Task: estimate the DFT (PBEsol) result for Ag2HgSiOTe3 (Cm) (remark: without LO-TO splitting).
Answer: highest phonon wavenumber at q = 0 (without LO–TO splitting) 945 cm⁻¹

Task: estimate the MACE-MPA-0 (machine-learned potential) result for TiAlO3 (R-3) (+0.5% biaxial strain in the (0001) plane) (remark: without LO-TO splitting).
Answer: highest phonon wavenumber at q = 0 (without LO–TO splitting) 685 cm⁻¹